First-principles data

r²SCAN predicts that V3Cr2Ga3 (space group Imm2) has a nearest neighbours (V–Cr) of 2.47 Å, a nearest neighbours (Cr–Ga) of 2.59 Å and a nearest neighbours (V–Ga) of 2.63 Å. r²SCAN predicts that Lu2CoB6 (space group Pbam) has a nearest neighbours (B–B) of 1.69 Å, a nearest neighbours (Co–B) of 2.26 Å and a nearest neighbours (Lu–B) of 2.51 Å. r²SCAN gives CeBe13 (space group Fm-3c) a nearest neighbours (Be–Be) of 2.15 Å and a nearest neighbours (Ce–Be) of 3.03 Å. r²SCAN predicts that HfZrTiNi2Pd2As4 (space group Pm) has a nearest neighbours (Ni–As) of 2.37 Å, a nearest neighbours (Pd–As) of 2.49 Å, a nearest neighbours (Ti–As) of 2.49 Å, a nearest neighbours (Zr–As) of 2.73 Å and a nearest neighbours (Hf–As) of 2.74 Å. r²SCAN predicts that Na4Ce3MnS8 (space group R-3m) has a nearest neighbours (Mn–S) of 2.72 Å, a nearest neighbours (Ce–S) of 2.80 Å and a nearest neighbours (Na–S) of 2.91 Å. r²SCAN gives Tl2Hg(SeO3)2 (space group R-3m) a nearest neighbours (Se–O) of 1.70 Å, a nearest neighbours (Hg–O) of 2.40 Å and a nearest neighbours (Tl–O) of 2.90 Å. r²SCAN predicts that Mn2NiRh5B2 (space group P4/mbm) has a nearest neighbours (Rh–B) of 2.12 Å, a nearest neighbours (Ni–Rh) of 2.53 Å and a nearest neighbours (Mn–B) of 2.54 Å. r²SCAN predicts that ZnP (space group Pbca) has a nearest neighbours (P–P) of 2.19 Å and a nearest neighbours (Zn–P) of 2.37 Å. r2SCAN+rVV10 gives RbPb2PuBr8 (space group P2/m) a nearest neighbours (Pu–Br) of 2.86 Å, a nearest neighbours (Pb–Br) of 2.95 Å and a nearest neighbours (Rb–Br) of 3.29 Å. r2SCAN+rVV10 predicts that C3H3O3F4 (space group C2/c) has a nearest neighbours (H–O) of 0.97 Å, a nearest neighbours (C–O) of 1.23 Å and a nearest neighbours (C–F) of 1.34 Å. r²SCAN gives Ti6Pd5Sb (space group Cmmm) a nearest neighbours (Ti–Pd) of 2.73 Å, a nearest neighbours (Pd–Pd) of 2.81 Å and a nearest neighbours (Pd–Sb) of 2.86 Å. r²SCAN gives RbNaAs2O6 (space group C2/c) a nearest neighbours (As–O) of 1.63 Å, a nearest neighbours (Na–O) of 2.29 Å and a nearest neighbours (Rb–O) of 2.85 Å.